First-principles data

Formula; Space group; Case; Functional; Remark; Result
arsenic(V) oxide; No. 19; missing O atom, site 4a at 0.1 0.32 0.54; r2SCAN with HSE06 band edges; -; "transition level above valence band (-1/-2) 3.53 eV; transition level below conduction band (-1/-2) 0.24 eV"
Ta3O6N; No. 8; missing N atom, site 2a at 0.94 0 0.79; HSE06; "further charges may be stable; By its imaginary polar vibration the perfect crystal would distort at 0 K, and these numbers are for the undistorted form"; "transition level above valence band (+3/+2) 2.59 eV; transition level below conduction band (+3/+2) 0.74 eV; transition level above valence band (+2/+1) 2.79 eV; transition level below conduction band (+2/+1) 0.54 eV"